Simulation summary

According to HSE06 hybrid DFT, an O vacancy with added Cl near the interface of amorphous Al2O3 on amorphous InGaZnO4 (1.5 Å into the amorphous InGaZnO4 from interface 1) (remark: one site in one model; a nearby site is lower; a lower state of another sort isn't counted; a lower structure may be missing; not checked against measurements) has a binding energy (positive if bound) relative to a free Cl atom (Fermi level at the VBM of amorphous InGaZnO4) of 0.88 eV, a binding energy (positive if bound) relative to a free Cl atom (Fermi level at mid-gap of amorphous InGaZnO4) of 2.19 eV and a binding energy (positive if bound) relative to a free Cl atom (Fermi level at the CBM of amorphous InGaZnO4) of 3.50 eV.